DFT results

orthorhombic AuCaCd in Pnma (r2SCAN structure, axes b < a < c) was studied in HSE06 + Boltzmann transport with a constant relaxation time (remark: the same calculation in r2SCAN missed its lab check on Hall coefficients for a constant mean free path; a component's sign depends on the scattering that is assumed), where its ordinary weak-field Hall coefficient at 295 K (negative if electron-like) (field along a) equals 3.54 ×10⁻¹⁰ m³/C, its ordinary weak-field Hall coefficient at 295 K (negative if electron-like) (field along b) equals -1.95 ×10⁻¹⁰ m³/C, its ordinary weak-field Hall coefficient at 295 K (negative if electron-like) (field along c) equals -0.058 ×10⁻¹⁰ m³/C and its ordinary weak-field Hall coefficient at 295 K (negative if electron-like) (averaged over directions) equals 0.510 ×10⁻¹⁰ m³/C.

Within HSE06 + Boltzmann transport with a constant mean free path, hexagonal Laves phase Be2Mo (r2SCAN structure) (remark: the same calculation in r2SCAN missed its lab check; the mean Hall coefficient's sign depends on the scattering that is assumed) is found to have an ordinary weak-field Hall coefficient at 295 K (negative if electron-like) (field along a) of 1.43 ×10⁻¹⁰ m³/C, an ordinary weak-field Hall coefficient at 295 K (negative if electron-like) (field along c) of 3.01 ×10⁻¹⁰ m³/C and an ordinary weak-field Hall coefficient at 295 K (negative if electron-like) (averaged over directions) of 1.96 ×10⁻¹⁰ m³/C.

PdSe in P42/m (r2SCAN structure) was studied in PBEsol + Boltzmann transport with a constant relaxation time (remark: the same calculation in r2SCAN missed its lab check on Hall coefficients for a constant mean free path; its Fermi surface is small, so slight doping could change this greatly; it has a gap, or nearly one, in some functional, so may be no metal), where its ordinary weak-field Hall coefficient at 295 K (negative if electron-like) (field along a) equals -260 ×10⁻¹⁰ m³/C, its ordinary weak-field Hall coefficient at 295 K (negative if electron-like) (field along c) equals -291 ×10⁻¹⁰ m³/C and its ordinary weak-field Hall coefficient at 295 K (negative if electron-like) (averaged over directions) equals -270 ×10⁻¹⁰ m³/C.

tetragonal BeTa2 in I4/mcm (r2SCAN structure) was studied in HSE06 + Boltzmann transport with a constant relaxation time (remark: the same calculation in r2SCAN missed its lab check on Hall coefficients for a constant mean free path), where its ordinary weak-field Hall coefficient at 295 K (negative if electron-like) (field along a) equals 0.902 ×10⁻¹⁰ m³/C, its ordinary weak-field Hall coefficient at 295 K (negative if electron-like) (field along c) equals 6.49 ×10⁻¹⁰ m³/C and its ordinary weak-field Hall coefficient at 295 K (negative if electron-like) (averaged over directions) equals 2.76 ×10⁻¹⁰ m³/C.

Within HSE06 + Boltzmann transport with a constant relaxation time, orthorhombic Al4OSi6Sr10 in Immm (r2SCAN structure, axes a < b < c) (remark: the same calculation in r2SCAN missed its lab check on Hall coefficients for a constant mean free path; the mean Hall coefficient's sign depends on the scattering that is assumed; so anisotropic that a polycrystal's value can lie far from the mean; numerically unsure, as it hardly conducts in one direction) is found to have an ordinary weak-field Hall coefficient at 295 K (negative if electron-like) (field along a) of -391 ×10⁻¹⁰ m³/C, an ordinary weak-field Hall coefficient at 295 K (negative if electron-like) (field along b) of -30.3 ×10⁻¹⁰ m³/C, an ordinary weak-field Hall coefficient at 295 K (negative if electron-like) (field along c) of -20.8 ×10⁻¹⁰ m³/C and an ordinary weak-field Hall coefficient at 295 K (negative if electron-like) (averaged over directions) of -147 ×10⁻¹⁰ m³/C.

Within PBEsol + Boltzmann transport with a constant mean free path, orthorhombic NbRhSi in Pnma (r2SCAN structure, axes b < a < c) (remark: the same calculation in r2SCAN missed its lab check; the mean Hall coefficient's sign depends on the scattering that is assumed) is found to have an ordinary weak-field Hall coefficient at 295 K (negative if electron-like) (field along a) of 6.31 ×10⁻¹⁰ m³/C, an ordinary weak-field Hall coefficient at 295 K (negative if electron-like) (field along b) of 10.6 ×10⁻¹⁰ m³/C, an ordinary weak-field Hall coefficient at 295 K (negative if electron-like) (field along c) of -4.68 ×10⁻¹⁰ m³/C and an ordinary weak-field Hall coefficient at 295 K (negative if electron-like) (averaged over directions) of 4.06 ×10⁻¹⁰ m³/C.

L12 HfIr3 (r2SCAN structure) was studied in HSE06 + Boltzmann transport with a constant mean free path (remark: the same calculation in r2SCAN missed its lab check), where its ordinary weak-field Hall coefficient at 295 K (negative if electron-like) equals 2.31 ×10⁻¹⁰ m³/C.

trigonal HgPt2Se3 in P-3m1 (r2SCAN structure) was studied in LAK + Boltzmann transport with a constant mean free path (remark: the same calculation in r2SCAN missed its lab check), where its ordinary weak-field Hall coefficient at 295 K (negative if electron-like) (field along a) equals -21.1 ×10⁻¹⁰ m³/C, its ordinary weak-field Hall coefficient at 295 K (negative if electron-like) (field along c) equals -57.8 ×10⁻¹⁰ m³/C and its ordinary weak-field Hall coefficient at 295 K (negative if electron-like) (averaged over directions) equals -33.3 ×10⁻¹⁰ m³/C.

TiAl3-type Ga3Hf (r2SCAN structure) was studied in PBEsol + Boltzmann transport with a constant mean free path (remark: the same calculation in r2SCAN missed its lab check; the mean Hall coefficient's sign depends on the scattering that is assumed), where its ordinary weak-field Hall coefficient at 295 K (negative if electron-like) (field along a) equals 2.23 ×10⁻¹⁰ m³/C, its ordinary weak-field Hall coefficient at 295 K (negative if electron-like) (field along c) equals 2.16 ×10⁻¹⁰ m³/C and its ordinary weak-field Hall coefficient at 295 K (negative if electron-like) (averaged over directions) equals 2.20 ×10⁻¹⁰ m³/C.

Within LAK + Boltzmann transport with a constant mean free path, orthorhombic potassium graphite (KC8) in Fddd (r2SCAN structure, axes a < b < c) (remark: the same calculation in r2SCAN missed its lab check; a component's sign depends on the scattering that is assumed; so anisotropic that a polycrystal's value can lie far from the mean) is found to have an ordinary weak-field Hall coefficient at 295 K (negative if electron-like) (field along a) of -11.8 ×10⁻¹⁰ m³/C, an ordinary weak-field Hall coefficient at 295 K (negative if electron-like) (field along b) of -0.956 ×10⁻¹⁰ m³/C, an ordinary weak-field Hall coefficient at 295 K (negative if electron-like) (field along c) of 0.073 ×10⁻¹⁰ m³/C and an ordinary weak-field Hall coefficient at 295 K (negative if electron-like) (averaged over directions) of -4.24 ×10⁻¹⁰ m³/C.

LuPdSn in P-62m (r2SCAN structure) was studied in HSE06 + Boltzmann transport with a constant relaxation time (remark: the same calculation in r2SCAN missed its lab check on Hall coefficients for a constant mean free path; so anisotropic that a polycrystal's value can lie far from the mean), where its ordinary weak-field Hall coefficient at 295 K (negative if electron-like) (field along a) equals 1.40 ×10⁻¹⁰ m³/C, its ordinary weak-field Hall coefficient at 295 K (negative if electron-like) (field along c) equals 33.6 ×10⁻¹⁰ m³/C and its ordinary weak-field Hall coefficient at 295 K (negative if electron-like) (averaged over directions) equals 12.1 ×10⁻¹⁰ m³/C.

TaNiB in Cmcm (r2SCAN structure, axes c < a < b) was studied in r2SCAN+SOC + Boltzmann transport with a constant relaxation time (remark: the same calculation in r2SCAN missed its lab check on Hall coefficients for a constant mean free path; a component's sign depends on the scattering that is assumed; so anisotropic that a polycrystal's value can lie far from the mean), where its ordinary weak-field Hall coefficient at 295 K (negative if electron-like) (field along a) equals 4.99 ×10⁻¹⁰ m³/C, its ordinary weak-field Hall coefficient at 295 K (negative if electron-like) (field along b) equals -0.452 ×10⁻¹⁰ m³/C, its ordinary weak-field Hall coefficient at 295 K (negative if electron-like) (field along c) equals 1.24 ×10⁻¹⁰ m³/C and its ordinary weak-field Hall coefficient at 295 K (negative if electron-like) (averaged over directions) equals 1.92 ×10⁻¹⁰ m³/C.